First-principles data

## SrNi2Si2N in I4/mmm
vdW-DF2 results
remark: doubtful: it includes the strain energy of another functional's geometry
E_form: -0.66 eV/atom

## Ba2CaAg2S4 in C2/m
MACE-MPA-0 (machine-learned potential) results
volume per atom: 25.3 Å^3/atom

## rhombohedral Al4C3, substitutional bromine impurity at the carbon site (5-fold site), 1 in every 27 substituted
PET-OMAD-S (machine-learned potential) results
substitution energy E_sub: 2.15 eV

## HgZn5S6 in P3m1, substitutional chlorine impurity at the sulfur site (site 5 of 6), 1 in every 24 substituted
r2SCAN+D3(BJ)-ATM results
remark: doubtful: the moment doesn't fit the electron count, so bands are partly filled on this k-mesh
net spin magnetisation per cell: 0.555 μB
largest atomic spin magnetic moment: 0.029 μB

## WOF3 in Cmcm, free-standing 2D crystal, 1-layer slab
rVV10 results
cleaving energy: 0.40 J/m²

## RuInI6 in C2, free-standing 2D crystal, 1-layer slab
rev-vdW-DF2 results
net spin moment: 0.12 μB/atom

## CaPb3 in Pm-3m, neutral Ca vacancy, 32-atom cell
DFT (r2SCAN) results
remark: doubtful
N(E) within ~0.4 eV of E_F: 0.521 states/eV per atom

## Pd2SnSe3 in P-3, neutral Se vacancy, 36-atom cell
DFT (PBEsol) results
N(E) within ~0.4 eV of E_F: 0.452 states/eV per atom

## Sr2Cu2CoO2Se2 in I4/mmm
DFT (PBEsol) results
N(E) within ~0.4 eV of E_F: 0.479 states/eV per atom
DOS spin polarization near E_F: -64.76 %
largest atomic spin magnetic moment: 1.850 μB

## D022 NbAl3
DFT-LDA results
N(E) within ~0.4 eV of E_F: 0.173 states/eV per atom

## CoGe2 in C2/m
SOGGA results
calculated band gap: 0.00 eV
measured: CoGe2 (phase not stated): band gap = 0 eV (metallic, no gap)

## Hf2CSe(11-20) slab in P63/mmc, 6.8 Å thick film
DFT (PBEsol) results
N(E) within ~0.2 eV of E_F: 0.625 states/eV per atom

## Zr4C2SbS in P-6m2, (11-20) surface, 8.5 Å film
DFT (PBEsol) results
N(E) within ~0.2 eV of E_F: 0.534 states/eV per atom

## TaNi3 in Pm-3n, neutral tantalum antisite on the nickel site, supercell of 32 atoms
hybrid DFT (HSE06) results
N(E) within ~0.4 eV of E_F: 0.361 states/eV per atom

## Y6Si2AsTe3 in P-1, neutral missing yttrium atom (next to 3 Si and 3 Te), supercell of 36 atoms
MS0 results
N(E) within ~0.4 eV of E_F: 0.227 states/eV per atom

## Ba2SnBi2(001) slab in Immm, 15.3 Å thick film
DFT (r2SCAN) results
workfunction: 1.27 eV

## LaIr2GaGe(100) slab in P4/nmm, 10.5 Å thick film
DFT (r2SCAN) results
nearest-neighbor distance averaged over all atoms: 2.603 Å
extent of the slab's atomic coordinates along the surface normal: 8.853 Å
minimum nearest-neighbour distance: 2.424 Å

## Mn2Ge(10-10) slab in P63/mmc, 10.7 Å thick film
DFT-LDA results
N(E) within ~0.2 eV of E_F: 1.006 states/eV per atom
DOS spin polarization near E_F: -13.55 %
largest atomic spin magnetic moment: 3.874 μB

## Ti2Ni3Cu(11-20) slab in P-3m1, 4.1 Å thick film
DFT (r2SCAN) results
workfunction: 4.26 eV

## rock-salt ZrN(001) slab in Fm-3m, 11.4 Å thick film
DFT (PBEsol) results
N(E) within ~0.2 eV of E_F: 0.345 states/eV per atom

## La5IrGa2(100) slab in Pbam, 7.9 Å thick film
DFT (PBEsol) results
calculated band gap: 0.00 eV

## RbKAg2Te2(11-20) slab in P-3m1, 9.5 Å thick film
DFT (PBEsol) results
calculated minimum direct band gap: 1.616 eV

## ZrO in C2/m
vdW-DF results
remark: doubtful: it includes the strain energy of another functional's geometry
E_form: -2.65 eV/atom

## NiAl5 in P4/mmm
EAM (force field) results
bulk modulus B: 97 GPa

## Sr2SbBr, (001) film, about 10 Å thick ({100} on the underlying cubic axes), with Bi for the outermost Sb
hybrid DFT (HSE06) results
calculated minimum direct band gap: 1.545 eV

## Ni6In2N in P4/mmm, neutral missing indium atom, supercell of 36 atoms
DFT (r2SCAN) results
N(E) within ~0.4 eV of E_F: 0.780 states/eV per atom

## Nb2Ni2GeSi in P4mm, substitutional tantalum impurity at the niobium site (next to 4 Ge, 4 Nb, 4 Ni and 1 Si), 1 in every 8 substituted
r2SCAN+SOC results
N(E) within ~0.4 eV of E_F: 0.671 states/eV per atom

## cubic Laves phase NbCo2, substitutional silicon impurity at the cobalt site, 1 in every 16 substituted
DFT (r2SCAN) results
length of lattice vector a: 6.684 Å
average nearest-neighbor distance at the 6-coordinate dopant site: 2.346 Å
change in average atomic volume: 0.416 %

## BaCa2Mg2Sn2 in R-3m, substitutional zinc impurity at the magnesium site, 1 in every 8 substituted
optB88-vdW results
N(E) within ~0.4 eV of E_F: 0.238 states/eV per atom

## Sc2Cu3Ga in R-3m, substitutional cadmium impurity at the gallium site, 1 in every 4 substituted
DFT (r2SCAN) results
substitution energy E_sub: 1.29 eV

## ordered Cs0.5Na2.5Bi(11-20) slab in P3m1, 5.4 Å thick film
DFT-LDA results
remark: doubtful: it includes the strain energy of another functional's geometry
γ_surf: 0.33 J/m²

## Pt4Se3SO16 in Imm2
r2SCAN+D3(BJ) results
volume per atom: 11.7 Å^3/atom